First-principles data

Compound	Symmetry	System	Functional	Longest distance from Mo to its first shell of neighbours [Å]	Strain normal to the (010) plane [%]
WMoN2	Pmm2	+1% biaxial strain in the (010) plane	PBE	2.247	-0.625